Calculated properties

When CuGeLa₃Se₇ (P6₃, #173) is calculated with HSEsol, the calculated Eg is 2.13 eV. As measured, it has a band gap of 2.0 eV (hexagonal, approximate value).
We ran r²SCAN+rVV10 on CdGeK₂S₄ (I-42m, #121) and found that its calculated Eg is 2.99 eV.
When Na₄O₅W (P-1, #2) is calculated with an optimally tuned hybrid with spin-orbit coupling, the calculated Eg is 6.10 eV.
We ran HSE06 on alpha-silver orthovanadate and found that its calculated Eg is 2.36 eV.
We ran GW (G0W0 from r²SCAN) on As₄SiTe₈ (F-43m, #216) (start: r²SCAN) and found that its calculated Eg is 0.64 eV.
We ran HSE06 on OTeZr (P4/nmm, #129) and found that its calculated Eg is 1.29 eV.
When AlRu2O6 (P321) is calculated with r2SCAN, the calculated Eg is 0.00 eV.
When Ga₂HgS₂ (R-3m, #166) is calculated with HSE06, the calculated Eg is 1.60 eV.
We ran HSEsol on Pb₁₁Sn₄Te₁₆Zn (Cm, #8) and found that its calculated Eg is 0.27 eV.
We ran r²SCAN+rVV10 on Hf2AsTe2 (R-3m) and found that its calculated Eg is 0.00 eV.
We ran G0W0 with spin-orbit coupling on cadmium diarsenide (Pna2₁, #33) and found that its calculated Eg is 1.65 eV. Measurements on CdAs2 (I4122) find a band gap of 1.0 eV (approximate value, crystalline).
When potassium tungstate (I4/mmm, #139) is calculated with HSE06, the calculated Eg is 1.63 eV.